DFT results

[r2SCAN] ordered In0.75Al0.25As0.5Sb0.5 [Amm2], Sb_Al^{×}, 32-site supercell: mean outward displacement of first-shell atoms from the defect site = 0.229 angstrom, maximum change in position of a host atom = 0.400 angstrom